Computed values

| formula | functional | density [g/cm³] | energy above competing phases [meV/atom] |
|---|---|---|---|
| LTO Nd<sub>2</sub>NiO<sub>4</sub> | r²SCAN+U | 7.44 | 28 |
| aragonite-type PrBO<sub>3</sub> | r²SCAN+rVV10 | 5.59 | -92 |